First-principles data

At the HSE06 level, a Mg(Ga) center in tetragonal InGaN2 (I-42d, no. 122) shows a transition level above valence band (0/-1) of 0.04 eV and a transition level below conduction band (0/-1) of 1.45 eV.
According to DD-RSH-CAM, a Cu(Sc) center in trigonal CuScS2 (P3m1, no. 156) (remark: further charges may be stable) has a transition level above valence band (-1/-2) of 1.12 eV and a transition level below conduction band (-1/-2) of 1.15 eV.
At the r²SCAN+rVV10 with HSE06 band edges level, a Si(Al) center in cubic In3AlSb4 (P-43m, no. 215) shows a transition level above valence band (+1/0) of 0.83 eV and a transition level below conduction band (+1/0) of 0.00 eV.
At the DD-RSH-CAM level, a H(i) center in rhombohedral Al3O3N (R-3m, no. 166) shows a transition level above valence band (+1/-1) of 4.50 eV and a transition level below conduction band (+1/-1) of 2.81 eV.